First-principles data

Formula  Symmetry  Theory  Computed bandgap energy [eV]
VCuGa2  P4/mmm, no. 123  DFT (PBEsol)  0.00
NaLiBaSnO4  I-4  SCAN+rVV10  3.19